Simulation summary

Crystal & Case & Method & Result \\
\hline
Zn substituting for Al at the (112)[1-10] symmetric tilt grain boundary in θ-CuAl2 & most stable site, one solute atom per 0.83 nm² & r²SCAN & shortest Zn-Cu distance from the solute 2.48 Å; shortest Zn-Al distance from the solute 2.68 Å; Bader charge of the Zn solute -0.43 e; Voronoi volume of the Zn solute 14.6 Å³ \\
Zn at the Σ11 (113)[1-10] symmetric tilt grain boundary in fcc Cu & most stable site, one solute atom per 0.85 nm² & r²SCAN & shortest Zn-Cu distance from the solute 2.54 Å; Bader charge of the Zn solute 0.25 e; Voronoi volume of the Zn solute 12.4 Å³ \\